Simulation summary

formula  symmetry  system  functional  result
TiMo3S6Te2  P3m1, trigonal  -  HSE06+D3(BJ)  density of states within about 0.4 eV of the Fermi energy 0.141 states/eV per atom
ZrRhPdAu  Pmmm, orthorhombic  -  r2SCAN  ΔH_f -0.76 eV atom⁻¹
NbOClBr2  C2, monoclinic  -1.6% axial strain in the [100] direction  HSE06+D3(BJ)  softest optical mode frequency at q = 0 (negative if unstable) 43.18 cm-1
Ti2Ni3  C2/m, monoclinic  with the lattice vectors of Ti2Pt3  HSE06  calculated band-gap energy 0.00 eV